DFT results

According to r2SCAN, hexagonal Zr6NiSi2 (zirconium nickel silicide) (space group P-62m) has a bulk modulus B of 127 GPa.
According to r2SCAN, Ta4Mo3Rh (space group Pmmm) has a number of 5d electrons per tantalum atom in filled states of 3.8, a band center ε_5d − E_F of occupied Ta states of -2.50 eV, a number of 4d electrons per molybdenum atom in filled states of 5.4, a band center ε_4d − E_F of occupied Mo states of -2.19 eV, a number of 4d electrons per rhodium atom in filled states of 8.2 and a band center ε_4d − E_F of occupied Rh states of -3.57 eV.
At the r2SCAN level, monoclinic RbFeVSe3 (rubidium iron vanadium selenide) (space group P2_1/m) shows a number of 4p electrons per rubidium atom in filled states of 6.0, a band center ε_4p − E_F of occupied Rb states of -11.65 eV, a number of 3d electrons per iron atom in filled states of 6.5, a band center ε_3d − E_F of occupied Fe states of -3.35 eV, a number of 3d electrons per vanadium atom in filled states of 3.7 and a band center ε_3d − E_F of occupied V states of -1.78 eV.
According to r2SCAN+rVV10 shifted to the HSE06 gap, monoclinic Ca3Ce2ThAs6 (calcium cerium thorium arsenide) (space group C2/m) has a static refractive index n(0) of 3.61, a high-frequency relative permittivity of 13.1, an optical constant n at 589 nm of 3.00, a birefringence Δn at long wavelengths of 0.327, a birefringence Δn at 589 nm of 0.332 and an absorption threshold for vertical transitions at α = 1 μm⁻¹ of 1.30 eV.
According to r2SCAN, α-K2TaF7 has an E_f of -3.47 eV/atom.
At the r2SCAN level, monoclinic Sr3Cu2In4 intermetallic (space group C2/m) shows a Sr 4d partial density of states at the Fermi level per eV per Sr atom of 0.43, a Cu 3d partial density of states at the Fermi level per eV per Cu atom of 0.095, an In 5s partial density of states at the Fermi level per eV per In atom of 0.027 and an In 5p partial density of states at the Fermi level per eV per In atom of 0.61.
At the r2SCAN level, Zr3ZnIn (space group P21/m) shows a density of states at the Fermi level of 0.57 per eV per atom.
At the r2SCAN level, orthorhombic ScHfNi intermetallic (space group Pnma) shows a Hf quadrupolar coupling magnitude of 1005 MHz, a highest nuclear quadrupole resonance frequency of hafnium of 215 MHz, an electric field gradient V_zz at Ni of 4.96 ×10²¹ V/m², a η_Q(Ni) of 0.21, a Ni quadrupolar coupling magnitude of 19.4 MHz and a highest nuclear quadrupole resonance frequency of nickel of 9.78 MHz.
According to r2SCAN, monoclinic MgSi16O32 (space group P2/m) has an average electron effective mass of 1.40 m₀.
According to r2SCAN+rVV10, Rb2CaZnAs2 (space group Ibam) has an electric field gradient V_zz at Rb of -4.02 ×10²¹ V/m², a η_Q(Rb) of 0.41, a Rb quadrupolar coupling magnitude of 13.0 MHz, a highest nuclear quadrupole resonance frequency of rubidium of 6.66 MHz, an electric field gradient V_zz at Ca of 3.43 ×10²¹ V/m² and a η_Q(Ca) of 0.04.
At the r2SCAN+rVV10 level, monoclinic TlCdIBr2 (space group P2_1/m) shows a hull distance of 58 meV per atom, a cohesive energy (E_coh) of 2.49 eV/atom, a density of 5.78 g/cm³ and a heat of formation with spin-orbit effects included of -0.831 eV/atom.
At the r2SCAN+rVV10 shifted to the HSE06 gap level, triclinic C6H8B2O4 (space group P-1) shows an index of refraction at 51° to the b-axis for a wavelength of 589 nm of 1.54, an index of refraction at 589 nm along a principal axis tilted 32° from a of 1.89 and a refractive index at 589 nm at 31° to the c axis of 1.98.
According to r2SCAN, tetragonal FePt12Zn3 intermetallic (space group P4/mmm) has a theoretical E_g (with SOC) of 0.00 eV.
According to r2SCAN+rVV10, SrCuAlTe3 (space group P21/m) has a b-axis electron effective mass of 0.25 m₀, a m_e* at 15° from a of 0.70 m₀ and an electron effective mass at 15° from the normal to the ab plane of 1.5 m₀.
According to r2SCAN, tetragonal SrRh4P2 (strontium rhodium phosphide) (space group P4_2/mnm) has an absorptive part of the interband relative permittivity at 3 eV of 10 and an absorptive part of the interband relative permittivity at 5 eV of 5.5.
At the r2SCAN level, V3Ir4Al8 (space group Pm-3m) shows an E_f of -0.80 eV/atom.